Calculations on C2SiV4 (Cmcm, #63) with r²SCAN yield a B0 of 242 GPa.
With r²SCAN, we obtain for La4AgAl3 (P4/mmm) a B0 of 50 GPa.
Calculations on CrIr (Pmma, #51) with r²SCAN yield a B0 of 233 GPa.
Calculations on Al5Fe4Ir (Pmmm, #47) with r²SCAN yield a B0 of 147 GPa.
With r2SCAN+rVV10, we obtain for BiCaSe4Y (P2/m, #10) a B0 of 45 GPa.
With r²SCAN, we obtain for LaNi2P2 (I4/mmm) a B0 of 102 GPa.
With r²SCAN, we obtain for TiTaNi6 (P-6m2) a B0 of 230 GPa.
With r²SCAN, we obtain for MgP4Si2Zn (I-4, #82) a B0 of 86 GPa.
Calculations on In3Mg2Zn2 (Cmmm, #65) with r²SCAN yield a B0 of 48 GPa.
With r²SCAN, we obtain for Zr4AuC2Sb (P-6m2) a B0 of 147 GPa.
Calculations on Y6AuIn5 (Cmmm) with r²SCAN yield a B0 of 66 GPa.
Calculations on Al2V3W3 (R32, #155) with r²SCAN yield a B0 of 217 GPa.
Calculations on Ruddlesden–Popper O7Sr3V2 with r2SCAN+U yield a B0 of 144 GPa.
With r²SCAN, we obtain for YPt6Sb (P4/mmm) a B0 of 198 GPa.
With r²SCAN, we obtain for La7Y (Fm-3m, #225) a B0 of 25 GPa.
With r2SCAN+rVV10, we obtain for C22H19NOSe (P1) a B0 of 11 GPa.